First-principles data

crystal	symmetry	system	functional	remark	frequency up to which the spectral thermal conductivity integrates to 50% of κ_lat [THz]	MFP below which phonons contribute 50% of the lattice thermal conductivity [nm]
rutile germanium oxide	#136	H at an interstitial site (H_i), defects of charge +1 at 1×10²⁰ cm⁻³, 300 K, single-mode relaxation time approximation, no scattering by free electrons or holes	PBEsol (partly with r²SCAN force constants) + T-matrix and Boltzmann transport	the same calculation in r2SCAN missed its lab check on dopants that give free carriers; the defect's scattering is probably a little low	3.8	60
AlSb	F-43m	Na on Al's site, charge -2, no free-carrier scattering, 1e20 defects/cm³, 300 K, relaxation-time approximation	r²SCAN + T-matrix and Boltzmann transport	this method missed its lab check on dopants that give free carriers; the defect's scattering is probably a little low	1.4	130